Relaxed structures from a DFT study of Re on Si's site in SiGe (F-43m)

They can include metastable forms and reference structures, such as a clean host or a free molecule. Learned potentials proposed many of the starting structures, and made any amorphous part.

A periodic cell (Ge256ReSi255, charge +1, net moment 2 μB), relaxed in r2SCAN:
512
Lattice="0 0 22.1869 -22.1869 0 0 0 -22.1869 0" pbc="T T T"
Ge -16.639 -19.414 0
Ge -11.093 -19.413 -0.001
Ge -5.548 -19.414 0
Ge 0 -19.415 0
Ge -19.413 -16.645 -0.001
Ge -13.865 -16.641 -0.002
Ge -8.321 -16.641 0
Ge -2.775 -16.644 -0.001
Ge -11.092 -13.867 0
Ge -5.551 -13.868 -0.001
Ge -0.001 -13.878 -0.001
Ge -13.862 -11.094 -0.001
Ge -8.321 -11.093 0
Ge -2.785 -11.094 -0.001
Ge -16.628 -8.318 -0.001
Ge -11.092 -8.319 0
Ge -5.552 -8.319 -0.001
Ge -19.412 -5.534 -0.001
Ge -13.863 -5.545 0
Ge -8.321 -5.546 0
Ge -16.639 -2.769 0
Ge -11.093 -2.772 0
Ge -5.549 -2.771 -0.002
Ge -0.001 -2.768 -0.001
Ge -19.413 0.002 0
Ge -13.866 0.001 0
Ge -8.321 0.001 -0.001
Ge -2.774 0.002 0
Si -20.801 -20.8 1.386
Si -15.253 -20.8 1.386
Si -9.707 -20.8 1.387
Si -4.161 -20.8 1.386
Si -18.026 -18.03 1.387
Si -12.48 -18.028 1.388
Si -6.935 -18.028 1.386
Si -1.388 -18.029 1.386
Si -20.801 -15.261 1.386
Si -15.25 -15.258 1.392
Si -9.707 -15.254 1.386
Si -4.165 -15.258 1.382
Si -18.011 -12.496 1.405
Si -12.478 -12.481 1.387
Si -6.936 -12.481 1.386
Si -1.402 -12.495 1.371
Re -20.806 -9.712 1.381
Si -15.246 -9.707 1.386
Si -9.707 -9.707 1.386
Si -4.168 -9.707 1.386
Si -18.013 -6.919 1.369
Si -12.478 -6.932 1.386
Si -6.936 -6.932 1.387
Si -1.403 -6.917 1.405
Si -20.801 -4.152 1.386
Si -15.25 -4.156 1.382
Si -9.707 -4.159 1.386
Si -4.165 -4.156 1.392
Si -18.026 -1.384 1.386
Si -12.48 -1.386 1.386
Si -6.935 -1.386 1.388
Si -1.388 -1.384 1.387
Ge -19.413 -19.415 2.774
Ge -13.866 -19.414 2.773
Ge -8.321 -19.414 2.774
Ge -2.774 -19.414 2.774
Ge -16.639 -16.644 2.774
Ge -11.093 -16.641 2.773
Ge -5.549 -16.642 2.775
Ge -0.001 -16.645 2.774
Ge -19.413 -13.879 2.774
Ge -13.863 -13.868 2.774
Ge -8.321 -13.867 2.774
Ge -2.782 -13.875 2.78
Ge -16.628 -11.094 2.775
Ge -11.092 -11.093 2.774
Ge -5.552 -11.094 2.774
Ge -0.029 -11.122 2.805
Ge -19.392 -8.298 2.795
Ge -13.862 -8.319 2.774
Ge -8.322 -8.319 2.774
Ge -2.786 -8.319 2.775
Ge -16.633 -5.539 2.78
Ge -11.092 -5.545 2.774
Ge -5.551 -5.545 2.774
Ge -0.001 -5.534 2.775
Ge -19.413 -2.768 2.774
Ge -13.866 -2.772 2.775
Ge -8.321 -2.772 2.774
Ge -2.775 -2.769 2.774
Ge -16.639 0.001 2.774
Ge -11.094 0 2.774
Ge -5.548 0.001 2.773
Ge -0.001 0.002 2.774
Si -18.027 -20.8 4.161
Si -12.48 -20.8 4.16
Si -6.935 -20.8 4.16
Si -1.388 -20.8 4.16
Si -20.8 -18.03 4.161
Si -15.252 -18.029 4.161
Si -9.707 -18.027 4.16
Si -4.161 -18.028 4.159
Si -18.023 -15.26 4.164
Si -12.478 -15.255 4.162
Si -6.935 -15.254 4.159
Si -1.387 -15.258 4.16
Si -20.782 -12.496 4.176
Si -15.247 -12.484 4.165
Si -9.707 -12.481 4.16
Si -4.165 -12.48 4.16
Si -18.013 -9.724 4.174
Si -12.478 -9.707 4.161
Si -6.936 -9.706 4.161
Si -1.403 -9.688 4.176
Si -20.818 -6.919 4.175
Si -15.249 -6.933 4.16
Si -9.707 -6.933 4.161
Si -4.167 -6.929 4.164
Si -18.027 -4.155 4.16
Si -12.48 -4.159 4.16
Si -6.936 -4.158 4.161
Si -1.391 -4.153 4.165
Si -20.801 -1.384 4.161
Si -15.253 -1.386 4.16
Si -9.708 -1.386 4.16
Si -4.163 -1.384 4.162
Ge -16.64 -19.414 5.547
Ge -11.093 -19.414 5.547
Ge -5.548 -19.413 5.547
Ge -0.001 -19.414 5.548
Ge -19.413 -16.644 5.548
Ge -13.866 -16.641 5.547
Ge -8.321 -16.64 5.547
Ge -2.776 -16.642 5.549
Ge -16.639 -13.868 5.548
Ge -11.093 -13.867 5.547
Ge -5.549 -13.869 5.549
Ge -13.863 -11.093 5.548
Ge -8.321 -11.093 5.548
Ge -11.092 -8.319 5.548
Ge -5.551 -8.319 5.549
Ge -13.865 -5.544 5.549
Ge -8.321 -5.546 5.547
Ge -2.775 -5.545 5.548
Ge -16.638 -2.771 5.549
Ge -11.093 -2.772 5.547
Ge -5.548 -2.772 5.547
Ge 0 -2.769 5.548
Ge -19.413 0.001 5.548
Ge -13.866 0.001 5.547
Ge -8.321 0.001 5.547
Ge -2.774 0.001 5.547
Ge -0.007 -13.875 5.556
Ge -19.412 -11.094 5.559
Ge -2.782 -11.1 5.556
Ge -16.633 -8.313 5.554
Ge -0.001 -8.318 5.559
Ge -19.407 -5.539 5.554
Si -20.801 -20.8 6.934
Si -15.253 -20.801 6.934
Si -9.707 -20.8 6.934
Si -4.161 -20.8 6.934
Si -18.026 -18.029 6.935
Si -12.48 -18.028 6.934
Si -6.934 -18.027 6.933
Si -1.387 -18.028 6.934
Si -20.795 -15.258 6.937
Si -15.252 -15.255 6.935
Si -9.707 -15.254 6.934
Si -4.161 -15.254 6.934
Si -18.022 -12.484 6.94
Si -12.479 -12.481 6.935
Si -6.935 -12.48 6.934
Si -1.387 -12.48 6.939
Si -20.801 -9.707 6.941
Si -15.25 -9.711 6.937
Si -9.707 -9.707 6.934
Si -4.165 -9.701 6.937
Si -18.027 -6.933 6.938
Si -12.479 -6.933 6.934
Si -6.936 -6.932 6.935
Si -1.391 -6.929 6.94
Si -20.805 -4.156 6.937
Si -15.253 -4.159 6.934
Si -9.708 -4.159 6.934
Si -4.162 -4.158 6.935
Si -18.027 -1.386 6.934
Si -12.48 -1.386 6.934
Si -6.935 -1.386 6.934
Si -1.388 -1.385 6.935
Ge -19.414 -19.414 8.321
Ge -13.867 -19.414 8.321
Ge -8.321 -19.413 8.32
Ge -2.774 -19.414 8.321
Ge -16.64 -16.641 8.321
Ge -11.093 -16.64 8.32
Ge -5.548 -16.641 8.321
Ge -0.002 -16.641 8.322
Ge -19.413 -13.868 8.324
Ge -13.866 -13.867 8.321
Ge -8.321 -13.867 8.321
Ge -2.776 -13.869 8.322
Ge -16.639 -11.093 8.324
Ge -11.093 -11.093 8.321
Ge -5.548 -11.095 8.322
Ge -0.001 -11.094 8.325
Ge -19.413 -8.319 8.325
Ge -13.866 -8.318 8.321
Ge -8.321 -8.32 8.321
Ge -2.775 -8.319 8.324
Ge -16.638 -5.544 8.322
Ge -11.093 -5.546 8.321
Ge -5.548 -5.546 8.321
Ge 0 -5.545 8.324
Ge -19.412 -2.772 8.321
Ge -13.866 -2.772 8.321
Ge -8.321 -2.773 8.321
Ge -2.774 -2.772 8.321
Ge -16.64 0 8.321
Ge -11.094 0 8.321
Ge -5.548 0.001 8.321
Ge 0 0.001 8.321
Si -18.027 -20.8 9.707
Si -12.48 -20.8 9.707
Si -6.934 -20.8 9.707
Si -1.388 -20.8 9.707
Si -20.799 -18.028 9.707
Si -15.253 -18.028 9.707
Si -9.707 -18.027 9.707
Si -4.161 -18.027 9.707
Si -18.026 -15.255 9.709
Si -12.48 -15.254 9.707
Si -6.934 -15.254 9.707
Si -1.387 -15.254 9.708
Si -20.8 -12.481 9.709
Si -15.252 -12.481 9.709
Si -9.707 -12.48 9.707
Si -4.161 -12.48 9.708
Si -18.026 -9.707 9.709
Si -12.48 -9.707 9.707
Si -6.935 -9.705 9.707
Si -1.388 -9.706 9.709
Si -20.801 -6.932 9.709
Si -15.253 -6.933 9.708
Si -9.707 -6.933 9.707
Si -4.162 -6.932 9.709
Si -18.027 -4.159 9.708
Si -12.48 -4.16 9.707
Si -6.935 -4.159 9.707
Si -1.388 -4.158 9.709
Si -20.802 -1.386 9.707
Si -15.254 -1.386 9.707
Si -9.707 -1.386 9.707
Si -4.161 -1.386 9.707
Ge -16.64 -19.414 11.094
Ge -11.094 -19.413 11.094
Ge -5.547 -19.413 11.094
Ge -0.001 -19.413 11.094
Ge -19.414 -16.641 11.094
Ge -13.867 -16.64 11.094
Ge -8.321 -16.64 11.094
Ge -2.774 -16.641 11.094
Ge -16.64 -13.867 11.094
Ge -11.093 -13.867 11.094
Ge -5.548 -13.867 11.094
Ge -0.001 -13.867 11.095
Ge -19.413 -11.093 11.095
Ge -13.866 -11.093 11.094
Ge -8.321 -11.094 11.094
Ge -2.774 -11.093 11.095
Ge -16.639 -8.319 11.095
Ge -11.094 -8.32 11.093
Ge -5.548 -8.32 11.094
Ge -0.001 -8.319 11.095
Ge -19.413 -5.546 11.095
Ge -13.866 -5.546 11.094
Ge -8.321 -5.546 11.094
Ge -2.774 -5.546 11.094
Ge -16.64 -2.772 11.094
Ge -11.094 -2.773 11.094
Ge -5.548 -2.773 11.094
Ge 0 -2.772 11.094
Ge -19.414 0 11.093
Ge -13.867 0 11.094
Ge -8.321 0.001 11.094
Ge -2.774 0.001 11.094
Si -20.8 -20.8 12.48
Si -15.253 -20.8 12.48
Si -9.707 -20.8 12.48
Si -4.161 -20.8 12.48
Si -18.027 -18.028 12.48
Si -12.48 -18.027 12.48
Si -6.934 -18.027 12.48
Si -1.388 -18.027 12.48
Si -20.801 -15.254 12.48
Si -15.253 -15.254 12.48
Si -9.707 -15.254 12.48
Si -4.161 -15.254 12.48
Si -18.027 -12.481 12.48
Si -12.48 -12.48 12.48
Si -6.934 -12.48 12.48
Si -1.388 -12.481 12.48
Si -20.801 -9.707 12.48
Si -15.253 -9.707 12.48
Si -9.707 -9.706 12.48
Si -4.161 -9.707 12.48
Si -18.027 -6.933 12.48
Si -12.48 -6.933 12.48
Si -6.935 -6.933 12.48
Si -1.388 -6.933 12.48
Si -20.801 -4.159 12.48
Si -15.253 -4.159 12.479
Si -9.707 -4.159 12.48
Si -4.161 -4.159 12.48
Si -18.027 -1.386 12.48
Si -12.48 -1.386 12.48
Si -6.934 -1.386 12.48
Si -1.388 -1.386 12.48
Ge -19.414 -19.414 13.866
Ge -13.867 -19.413 13.867
Ge -8.321 -19.413 13.867
Ge -2.774 -19.413 13.867
Ge -16.64 -16.641 13.867
Ge -11.094 -16.64 13.867
Ge -5.548 -16.64 13.866
Ge 0 -16.641 13.866
Ge -19.413 -13.867 13.866
Ge -13.866 -13.867 13.866
Ge -8.321 -13.867 13.867
Ge -2.774 -13.867 13.866
Ge -16.639 -11.093 13.866
Ge -11.093 -11.094 13.867
Ge -5.548 -11.093 13.866
Ge -0.001 -11.093 13.866
Ge -19.413 -8.319 13.865
Ge -13.866 -8.32 13.866
Ge -8.321 -8.32 13.866
Ge -2.774 -8.319 13.866
Ge -16.64 -5.546 13.866
Ge -11.093 -5.546 13.866
Ge -5.548 -5.546 13.867
Ge -0.001 -5.545 13.866
Ge -19.414 -2.772 13.866
Ge -13.867 -2.773 13.866
Ge -8.321 -2.773 13.867
Ge -2.774 -2.772 13.866
Ge -16.64 0.001 13.866
Ge -11.094 0.001 13.867
Ge -5.547 0.001 13.867
Ge -0.001 0.001 13.867
Si -18.027 -20.8 15.253
Si -12.48 -20.8 15.253
Si -6.934 -20.8 15.253
Si -1.388 -20.8 15.253
Si -20.802 -18.028 15.252
Si -15.254 -18.027 15.253
Si -9.707 -18.027 15.253
Si -4.161 -18.027 15.253
Si -18.028 -15.254 15.252
Si -12.48 -15.254 15.253
Si -6.935 -15.254 15.253
Si -1.389 -15.255 15.251
Si -20.801 -12.481 15.251
Si -15.253 -12.48 15.252
Si -9.707 -12.48 15.253
Si -4.163 -12.482 15.251
Si -18.026 -9.706 15.25
Si -12.48 -9.705 15.252
Si -6.935 -9.707 15.252
Si -1.388 -9.707 15.251
Si -20.8 -6.932 15.251
Si -15.252 -6.932 15.251
Si -9.707 -6.933 15.253
Si -4.161 -6.934 15.252
Si -18.026 -4.158 15.251
Si -12.48 -4.159 15.253
Si -6.934 -4.16 15.253
Si -1.387 -4.159 15.252
Si -20.799 -1.386 15.252
Si -15.253 -1.386 15.253
Si -9.707 -1.386 15.253
Si -4.161 -1.386 15.253
Ge -16.64 -19.413 16.639
Ge -11.094 -19.413 16.64
Ge -5.548 -19.414 16.64
Ge 0 -19.414 16.639
Ge -19.413 -16.642 16.638
Ge -13.866 -16.641 16.639
Ge -8.321 -16.64 16.64
Ge -2.774 -16.641 16.639
Ge -16.638 -13.869 16.638
Ge -11.093 -13.867 16.639
Ge -5.548 -13.867 16.639
Ge -0.001 -13.868 16.636
Ge -19.413 -11.094 16.635
Ge -13.865 -11.095 16.639
Ge -8.321 -11.093 16.639
Ge -2.775 -11.094 16.637
Ge -16.639 -8.319 16.636
Ge -11.093 -8.32 16.639
Ge -5.549 -8.318 16.638
Ge -0.001 -8.319 16.635
Ge -19.413 -5.545 16.636
Ge -13.866 -5.546 16.639
Ge -8.321 -5.546 16.64
Ge -2.776 -5.544 16.638
Ge -16.64 -2.772 16.639
Ge -11.093 -2.773 16.64
Ge -5.548 -2.772 16.639
Ge -0.002 -2.771 16.639
Ge -19.414 0.001 16.639
Ge -13.867 0.001 16.64
Ge -8.321 0.001 16.64
Ge -2.774 0.001 16.639
Si -20.801 -20.8 18.026
Si -15.253 -20.8 18.026
Si -9.707 -20.8 18.026
Si -4.161 -20.8 18.026
Si -18.028 -18.028 18.026
Si -12.48 -18.027 18.026
Si -6.935 -18.027 18.026
Si -1.389 -18.029 18.025
Si -20.805 -15.258 18.022
Si -15.253 -15.254 18.026
Si -9.707 -15.254 18.026
Si -4.162 -15.255 18.025
Si -18.027 -12.48 18.022
Si -12.479 -12.48 18.026
Si -6.936 -12.482 18.025
Si -1.391 -12.484 18.021
Si -20.801 -9.707 18.019
Si -15.25 -9.701 18.022
Si -9.707 -9.707 18.026
Si -4.165 -9.711 18.022
Si -18.023 -6.929 18.02
Si -12.478 -6.931 18.025
Si -6.935 -6.934 18.026
Si -1.387 -6.933 18.022
Si -20.795 -4.156 18.022
Si -15.252 -4.158 18.025
Si -9.707 -4.159 18.026
Si -4.161 -4.159 18.026
Si -18.026 -1.384 18.025
Si -12.48 -1.386 18.026
Si -6.934 -1.386 18.026
Si -1.387 -1.385 18.026
Ge -19.413 -19.414 19.413
Ge -13.866 -19.414 19.413
Ge -8.321 -19.413 19.413
Ge -2.774 -19.414 19.413
Ge -16.638 -16.642 19.411
Ge -11.093 -16.641 19.413
Ge -5.548 -16.641 19.413
Ge -0.001 -16.644 19.412
Ge -19.407 -13.875 19.405
Ge -13.865 -13.869 19.411
Ge -8.321 -13.867 19.413
Ge -2.775 -13.868 19.412
Ge -16.631 -11.1 19.405
Ge -11.092 -11.093 19.413
Ge -5.551 -11.094 19.412
Ge -0.001 -11.094 19.402
Ge -19.413 -8.319 19.401
Ge -13.863 -8.319 19.412
Ge -8.321 -8.319 19.413
Ge -2.782 -8.313 19.405
Ge -16.639 -5.545 19.412
Ge -11.093 -5.546 19.413
Ge -5.549 -5.544 19.411
Ge -0.007 -5.537 19.405
Ge -19.413 -2.769 19.412
Ge -13.866 -2.772 19.413
Ge -8.321 -2.772 19.413
Ge -2.776 -2.771 19.411
Ge -16.64 0.001 19.413
Ge -11.093 0.001 19.413
Ge -5.548 0.001 19.413
Ge -0.001 0.002 19.413
Si -18.027 -20.8 20.799
Si -12.48 -20.8 20.8
Si -6.934 -20.8 20.8
Si -1.388 -20.8 20.799
Si -20.801 -18.029 20.799
Si -15.253 -18.028 20.8
Si -9.707 -18.027 20.8
Si -4.162 -18.029 20.798
Si -18.027 -15.258 20.8
Si -12.479 -15.254 20.8
Si -6.936 -15.255 20.798
Si -1.391 -15.259 20.796
Si -20.816 -12.495 20.785
Si -15.248 -12.48 20.8
Si -9.707 -12.481 20.799
Si -4.166 -12.484 20.796
Si -18.011 -9.688 20.784
Si -12.478 -9.706 20.799
Si -6.936 -9.707 20.799
Si -1.402 -9.723 20.785
Si -20.782 -6.917 20.784
Si -15.247 -6.929 20.796
Si -9.707 -6.933 20.799
Si -4.165 -6.933 20.8
Si -18.023 -4.153 20.796
Si -12.479 -4.158 20.799
Si -6.935 -4.159 20.8
Si -1.387 -4.154 20.8
Si -20.8 -1.384 20.799
Si -15.252 -1.385 20.799
Si -9.707 -1.386 20.8
Si -4.161 -1.385 20.8
Ge -16.631 -13.875 22.18
Ge -19.382 -11.122 22.158
Ge -0.029 -8.288 22.158
Ge -2.782 -5.537 22.18
